Simulation summary

crystal & method & nearest-neighbor Ta distance at the saddle point of the minimum-barrier hop [Å] & adatom z coordinate at the saddle point of the easiest hop, with the clean surface's topmost atom at z = 0 [Å] & Bader charge at the transition state for the most favourable hop [e] & magnitude of the Hirshfeld atomic spin population N↑ − N↓ of the adatom at the easiest hop's saddle point [Bohr magnetons] \\
\hline
W/Ta(110) (single adatom, 3% biaxial compression) & r2SCAN+rVV10 & 2.44 & 1.81 & -0.54 & 0.00 \\